Calculated properties

At the r²SCAN with HSE06 band edges level, a Pt dopant on an Al site (Pt_Al) in luzonite Ga₃AlAs₄ (ordered alloy, under the most favorable growth conditions for the defect, Δμ_Pt = -1.24 eV and Δμ_Al = -0.98 eV relative to the elemental phases) (remark: the defect may not keep this charge in a larger cell; not checked against measurements) shows a defect formation energy of the +3 charge state for EF at the valence band edge of 2.63 eV. According to hybrid DFT (HSE06), a Br dopant on an O site (Br_O) in HfZrO₄ (P-1, no. 2) (ordered alloy, 2i site coordinated by 1 Hf, 2 Zr and 1 O (mean distance 2.20 Å), elemental reservoirs) (remark: not checked against measurements) has a defect formation energy of the +3 charge state for EF at the valence band edge of 0.64 eV. At the r²SCAN with HSE06 band edges level, a Ni dopant on a Ti site (Ni_Ti) in macedonite (PbTiO₃) (under the most favourable growth conditions for the dopant, Δμ_Ni = -1.31 eV and Δμ_Ti = -8.05 eV relative to the elemental phases) (remark: a lower state may be missing; not checked against measurements) shows a defect formation energy of the -3 charge state for EF at the valence band edge of 6.25 eV and a defect formation energy of the -4 charge state for EF at the valence band edge of 9.25 eV. At the r²SCAN with HSE06 band edges level, Mg on Dy's site in Dy2O3 (Ia-3) (on the 8a site with 6 O neighbours at a mean 2.28 Å, in the growth that favours it most, with chemical potentials relative to the elements of -4.85 eV for Mg and -7.83 eV for Dy) (remark: the guest's 4f shell is frozen; not checked against measurements) shows a defect formation energy of the +3 charge state for EF at the valence band edge of 1.01 eV and a defect formation energy E^f for a mid-gap Fermi level of 0.86 eV. At the r²SCAN with HSE06 band edges level, Ti in an interstitial position (Tiᵢ) in orthorhombic Si₂CN₄ (Aea2, no. 41) (with Δμ_Ti = -3.99 eV relative to the elemental phase) (remark: a lower state may be missing; the host itself is unstable; the chemical potentials are unsure; not checked against measurements) shows a defect formation energy of the +1 charge state for EF at the valence band edge of 1.98 eV, a defect formation energy of the 0 charge state for EF at the valence band edge of 4.66 eV, a defect formation energy of the -1 charge state for EF at the valence band edge of 8.42 eV, a defect formation energy of the -2 charge state for EF at the valence band edge of 12.60 eV and a defect formation energy E^f for a mid-gap Fermi level of 4.66 eV. According to r²SCAN with HSE06 band edges, a Na dopant on a Zr site (Na_Zr) in tetragonal ZrSiO₄ (I4₁/amd, no. 141) (under the most favourable growth conditions for the dopant, Δμ_Na = -2.66 eV and Δμ_Zr = -9.25 eV relative to the elemental phases) (remark: an unsure finite-size correction; not checked against measurements) has a defect formation energy of the -3 charge state for EF at the valence band edge of 11.50 eV and a defect formation energy E^f for a mid-gap Fermi level of 1.83 eV. At the r²SCAN with HSE06 band edges level, a vanadium dopant on a Ga site in cubic Ga₃AlP₄ (P-43m, no. 215) (ordered alloy, under the most favorable growth conditions for the defect, Δμ_V = -1.02 eV and Δμ_Ga = -0.22 eV relative to the elemental phases) (remark: not checked against measurements) shows a defect formation energy of the +1 charge state for EF at the valence band edge of 1.39 eV, a defect formation energy of the 0 charge state for EF at the valence band edge of 1.52 eV, a defect formation energy of the -1 charge state for EF at the valence band edge of 3.33 eV, a defect formation energy of the -2 charge state for EF at the valence band edge of 5.94 eV and a defect formation energy E^f for a mid-gap Fermi level of 1.52 eV. According to r²SCAN with HSE06 band edges, Co in an interstitial position (Coᵢ) in rhombohedral LaAlO₃ (under the most favourable growth conditions for the dopant, Δμ_Co = 0 eV relative to the elemental phase) (remark: a lower state may be missing; the defect may not keep this charge in a larger cell; an unsure finite-size correction; not checked against measurements) has a defect formation energy of the +4 charge state for EF at the valence band edge of -1.04 eV. At the r²SCAN with HSE06 band edges level, interstitial Pd in tetragonal BaTiO3 (P4mm) (in the growth that favours it most, with chemical potentials relative to the elements of 0 eV for Pd) (remark: the perfect host is probably unstable at 0 K; not converged with the cell's size; a lower state may be missing; not checked against measurements) shows a defect formation energy of the +4 charge state for EF at the valence band edge of -1.15 eV. According to r²SCAN with HSE06 band edges, a Se dopant on a N site (Se_N) in orthorhombic Ta₃N₅ (Cmcm, no. 63) (8f Wyckoff site, 3 Ta neighbours at a mean 2.01 Å, Δμ_Se = -0.68 eV, Δμ_N = -1.02 eV) (remark: not checked against measurements) has a defect formation energy of the +4 charge state for EF at the valence band edge of -1.68 eV, a defect formation energy of the +3 charge state for EF at the valence band edge of -1.57 eV, a defect formation energy of the +2 charge state for EF at the valence band edge of -0.22 eV, a defect formation energy of the +1 charge state for EF at the valence band edge of 0.40 eV and a defect formation energy E^f for a mid-gap Fermi level of 1.54 eV. At the hybrid DFT (HSE06) level, Si on Se's site in Ge4Se3S (P-1) (an ordered alloy, on the 2i site with 3 Ge neighbours at a mean 2.57 Å, with the pure elements as reservoirs) (remark: not checked against measurements) shows a defect formation energy of the -2 charge state for EF at the valence band edge of 3.83 eV. At the r²SCAN with HSE06 band edges level, a Pd dopant on a Sr site (Pd_Sr) in cubic perovskite SrTiO₃ (under the most favourable growth conditions for the dopant, Δμ_Pd = 0 eV and Δμ_Sr = -6.07 eV relative to the elemental phases) (remark: not checked against measurements) shows a defect formation energy of the +2 charge state for EF at the valence band edge of -1.09 eV, a defect formation energy of the +1 charge state for EF at the valence band edge of -0.01 eV, a defect formation energy of the 0 charge state for EF at the valence band edge of 1.51 eV, a defect formation energy of the -1 charge state for EF at the valence band edge of 4.00 eV, a defect formation energy of the -2 charge state for EF at the valence band edge of 6.72 eV and a defect formation energy E^f for a mid-gap Fermi level of 1.51 eV. At the r²SCAN with HSE06 band edges level, Ce on Zn's site in MgZnO2 (Pmc21) (an ordered alloy, in the growth that favours it most, with chemical potentials relative to the elements of -4.6 eV for Ce and 0 eV for Zn) (remark: the host itself is unstable; the chemical potentials are unsure; not checked against measurements) shows a defect formation energy of the +1 charge state for EF at the valence band edge of -1.23 eV. According to r²SCAN with HSE06 band edges, In on Nb's site in ferroelectric LiNbO3 (R3c) (in the growth that favours it most, with chemical potentials relative to the elements of -2.98 eV for In and -7.72 eV for Nb) (remark: not checked against measurements) has a defect formation energy of the 0 charge state for EF at the valence band edge of 3.66 eV. According to r²SCAN with HSE06 band edges, an Ir dopant on an Y site (Ir_Y) in YAG (Y₃Al₅O₁₂) (Ia-3d, no. 230) (under the most favourable growth conditions for the dopant, Δμ_Ir = 0 eV and Δμ_Y = -7.94 eV relative to the elemental phases) (remark: an unsure finite-size correction; not checked against measurements) has a defect formation energy of the +3 charge state for EF at the valence band edge of -1.68 eV. According to r²SCAN with HSE06 band edges, Cl in an interstitial position (Clᵢ) in cubic InAl₃P₄ (P-43m, no. 215) (ordered phase of the alloy, optimal growth conditions for incorporation, Cl chemical potential -1.88 eV relative to its elemental reference) (remark: a lower state may be missing; the guest may have taken a host atom's site; an unsure finite-size correction; not checked against measurements) has a defect formation energy of the +3 charge state for EF at the valence band edge of 2.42 eV. According to r²SCAN with HSE06 band edges, Ta in an interstitial position (Taᵢ) in monoclinic Al₇BN₈ (Cm, no. 8) (ordered phase of the alloy, optimal growth conditions for incorporation, Ta chemical potential -0.86 eV relative to its elemental reference) (remark: a lower state may be missing; the guest may have taken a host atom's site; the host itself is unstable; the chemical potentials are unsure; an unsure finite-size correction; not checked against measurements) has a defect formation energy of the +3 charge state for EF at the valence band edge of -3.29 eV and a defect formation energy E^f for a mid-gap Fermi level of 4.34 eV. At the r²SCAN with HSE06 band edges + a polaron self-interaction correction level, a Sc dopant on a Ge site (Sc_Ge) in quartz-type GeO₂ (under the most favourable growth conditions for the dopant, Δμ_Sc = -8.32 eV and Δμ_Ge = -3.08 eV relative to the elemental phases) (remark: not checked against measurements) shows a defect formation energy of the 0 charge state for EF at the valence band edge of 3.16 eV. According to hybrid DFT (HSE06), interstitial Si in Mg3CdTe4 (P-43m) (an ordered alloy, with the pure elements as reservoirs) (remark: a lower state may be missing; not checked against measurements) has a defect formation energy of the -2 charge state for EF at the valence band edge of 8.56 eV. According to hybrid DFT (HSE06), an Ir dopant on a Ti site (Ir_Ti) in rhombohedral Pb₂ZrTiO₆ (R3m, no. 160) (atoms exchanged with reservoirs of the pure elements) (remark: an unsure finite-size correction; a hybrid suits this metal reservoir poorly; not checked against measurements) has a defect formation energy of the +5 charge state for EF at the valence band edge of 5.71 eV. According to r²SCAN with HSE06 band edges + a polaron self-interaction correction, B on Sc's site in ScAl7N8 (Cm) (an ordered alloy, in the growth that favours it most, with chemical potentials relative to the elements of -1.72 eV for B and -3.33 eV for Sc) (remark: the host itself is unstable; the chemical potentials are unsure; not checked against measurements) has a defect formation energy of the +1 charge state for EF at the valence band edge of -0.56 eV. According to r²SCAN+rVV10 with HSE06 band edges, Y on Mg's site in MgZnSe2 (P-4m2) (an ordered alloy, in the growth that favours it most, with chemical potentials relative to the elements of -3 eV for Y and -1.29 eV for Mg) (remark: not checked against measurements) has a defect formation energy of the +1 charge state for EF at the valence band edge of -0.68 eV, a defect formation energy of the -1 charge state for EF at the valence band edge of 5.41 eV and a defect formation energy E^f for a mid-gap Fermi level of 0.80 eV. At the hybrid DFT (HSE06) level, K on Zr's site in ZrO2 (Pca21) (with the pure elements as reservoirs) (remark: a hybrid suits this metal reservoir poorly; not checked against measurements) shows a defect formation energy of the +3 charge state for EF at the valence band edge of 9.39 eV and a defect formation energy of the +1 charge state for EF at the valence band edge of 11.17 eV. At the hybrid DFT (HSE06) level, a P dopant on a Zn site (P_Zn) in cubic MgZn₇Se₈ (F-43m, no. 216) (ordered alloy, Wyckoff 24g, coordinated by 4 Se at an average 2.46 Å, chemical potentials set to the elemental phases (all Δμ = 0)) (remark: not checked against measurements) shows a defect formation energy of the -1 charge state for EF at the valence band edge of 6.20 eV. At the r²SCAN with HSE06 band edges level, interstitial B in zinc-blende AlAs (F-43m) (in the growth that favours it most, with chemical potentials relative to the elements of -0.05 eV for B) (remark: a lower state may be missing; not checked against measurements) shows a defect formation energy of the -2 charge state for EF at the valence band edge of 8.53 eV and a defect formation energy of the -3 charge state for EF at the valence band edge of 10.96 eV. According to hybrid DFT (HSE06), Ru on Ce's site in ceria (CeO2) (Fm-3m) (with the pure elements as reservoirs) (remark: not converged with the cell's size; a hybrid suits this metal reservoir poorly; not checked against measurements) has a defect formation energy of the -3 charge state for EF at the valence band edge of 19.25 eV. According to hybrid DFT (HSE06), a Re dopant on a Be site (Re_Be) in wurtzite BeO (atoms exchanged with reservoirs of the pure elements) (remark: an unsure finite-size correction; a hybrid suits this metal reservoir poorly; not checked against measurements) has a defect formation energy of the -5 charge state for EF at the valence band edge of 50.65 eV. According to r²SCAN with HSE06 band edges, a Ta dopant on a Zn site (Ta_Zn) in zinc-blende ZnS (F-43m, no. 216) (under the most favourable growth conditions for the dopant, Δμ_Ta = -0.25 eV and Δμ_Zn = -0.12 eV relative to the elemental phases) (remark: not checked against measurements) has a defect formation energy of the +2 charge state for EF at the valence band edge of -0.75 eV, a defect formation energy of the +1 charge state for EF at the valence band edge of 0.49 eV, a defect formation energy of the 0 charge state for EF at the valence band edge of 3.48 eV, a defect formation energy of the -1 charge state for EF at the valence band edge of 6.89 eV, a defect formation energy of the -2 charge state for EF at the valence band edge of 10.62 eV and a defect formation energy of the -3 charge state for EF at the valence band edge of 14.54 eV. According to r²SCAN+rVV10 with HSE06 band edges, a La dopant on a Sb site (La_Sb) in stibnite Sb₂S₃ (Pnma, no. 62) (Wyckoff 4c, CN = 6 (S), d_avg = 2.84 Å, growth conditions minimizing the formation energy, with μ_La − μ_La(element) = -5.53 eV and μ_Sb − μ_Sb(element) = 0 eV) (remark: a lower state may be missing; not checked against measurements) has a defect formation energy of the +2 charge state for EF at the valence band edge of -0.60 eV, a defect formation energy of the 0 charge state for EF at the valence band edge of 0.20 eV, a defect formation energy of the -2 charge state for EF at the valence band edge of 3.40 eV and a defect formation energy E^f for a mid-gap Fermi level of 0.20 eV. At the r²SCAN with HSE06 band edges level, Pd in an interstitial position (Pdᵢ) in cubic InAl₃As₄ (P-43m, no. 215) (ordered phase of the alloy, optimal growth conditions for incorporation, Pd chemical potential -0.75 eV relative to its elemental reference) (remark: a lower state may be missing; not checked against measurements) shows a defect formation energy of the +1 charge state for EF at the valence band edge of 1.38 eV, a defect formation energy of the 0 charge state for EF at the valence band edge of 1.57 eV, a defect formation energy of the -2 charge state for EF at the valence band edge of 6.51 eV and a defect formation energy E^f for a mid-gap Fermi level of 1.57 eV. At the r²SCAN+rVV10 with HSE06 band edges level, Rh on Ge's site in cristobalite-like GeSe2 (I-42d) (in the growth that favours it most, with chemical potentials relative to the elements of -1.18 eV for Rh and -0.49 eV for Ge) (remark: an unsure finite-size correction; not checked against measurements) shows a defect formation energy of the -4 charge state for EF at the valence band edge of 9.84 eV and a defect formation energy of the -5 charge state for EF at the valence band edge of 12.31 eV. At the r²SCAN with HSE06 band edges level, C on O's site in HfSiO4 (I41/amd) (in the growth that favours it most, with chemical potentials relative to the elements of 0 eV for C and -4.36 eV for O) (remark: not checked against measurements) shows a defect formation energy of the +1 charge state for EF at the valence band edge of 1.95 eV.